Compound & Space group & Case & Theory & Remark & Result \\
\hline
Cs$_2$AgAlF$_6$ & Fm$\bar{3}$m, No. 225 & - & DFT (PBEsol) & without LO-TO splitting & highest Γ-point phonon frequency 524 cm⁻¹ \\
PtAuAg2Zn4 & Pmmm & - & DFT (PBEsol) & - & enthalpy of formation -0.2 eV/atom \\
LaYTa$_2$O$_8$ & P2, No. 3 & (010) in-plane biaxial strain of -1% & DFT (PBEsol) & - & atomic volume 13 Å³ per atom \\
orthorhombic ThZnSe3 & Cmcm & - & DFT (PBEsol) & - & harmonic mean of the directional hole effective masses 0.263 m0 \\